Simulation summary

BaH6N2S2 (P-1, #2) by r2SCAN+rVV10 -> effective mass m_n* for electrons 11° away from the a axis 0.40 m0, m_e* at 11° from b 0.42 m0, effective mass of electrons along the ab-plane normal 10 m0
C12H8O4N2 (P-1) by r2SCAN+rVV10 -> electron effective mass along a direction 7° from [01−1] 0.53 m0, electron effective mass along a direction 29° from [111] 1.7 m0, effective mass m_n* for electrons 6° away from the a axis 5.6 m0
Ba2EuRuO6 (C2/m) by DFT-r2SCAN -> m_e* along b 3.9 m0, electron mass 7° off the c-axis 4.3 m0, m_n* at 7° to the bc-plane normal 7.5 m0
BNO10Pb6 (Pmmn, #59) by r2SCAN+rVV10 -> m_e* along b 0.89 m0, electron effective mass m_e* along the c direction 2.5 m0, electron m* (∥ a) 3.6 m0
NbNpO6Rb (Imma, #74) by DFT-r2SCAN -> electron m* (∥ a) 1.9 m0, electron effective mass m_e* along the c direction 2.1 m0, m_e* along b 2.4 m0
Cs2KO2Pt (Pnnm, #58) by r2SCAN+rVV10 -> electron m* (∥ a) 3.1 m0, m_e* along b 3.2 m0, electron effective mass m_e* along the c direction 8.3 m0
N5TbY4 (I4/mmm, #139) by DFT-r2SCAN -> m_n* parallel to the (001) plane 0.21 m0, electron effective mass m_e* along the c direction 0.23 m0
CdCoF6Sr (P-31c, #163) by r2SCAN+U -> m_n* parallel to the (001) plane 0.56 m0, electron effective mass m_e* along the c direction 0.63 m0